Computed values

PBEsol gives Pb4CdS5 [Immm] a mean electron effective mass of 0.19 electron masses. PBEsol gives LiPoO₂Br [P2₁/m] a mean electron effective mass of 1.02 electron masses. r²SCAN+D3(BJ) gives SnPt2Se6 [P-31m] (remark: doubtful) a mean electron effective mass of 0.57 electron masses. PBEsol predicts that La₂LuScO₆ [P3m1] has a mean electron effective mass of 1.26 electron masses. rVV10 gives a sheet of ScInS3 [P21/m] (2 layers) a mean electron effective mass of 0.60 electron masses. r²SCAN+D3(BJ) gives GaAlS₂Se [Cmc2₁] a mean electron effective mass of 0.31 electron masses. r²SCAN+SOC gives Cs2PoCl2Br4 [I4/mmm] a mean electron effective mass of 1.61 electron masses. HSE03 predicts that B₅P₂AsSb₂ [P1] has a mean electron effective mass of 0.28 electron masses. r²SCAN+rVV10 predicts that a 2D slab of CrAlSe₃ [P2₁/m] (layer count 2) has a mean electron effective mass of 0.96 electron masses. r²SCAN gives Be₆Hg₂Mg₃ZnTe₁₂ [Cm] (remark: doubtful) a mean electron effective mass of 0.37 electron masses. BEEF-vdW gives a 2D slab of InGa₅Te₄S₂ [Cm] (1 layer thick) a mean electron effective mass of 0.32 electron masses. vdW-DF3-opt2 predicts that NaLiPbGeCl₆ [R3] has a mean electron effective mass of 1.19 electron masses.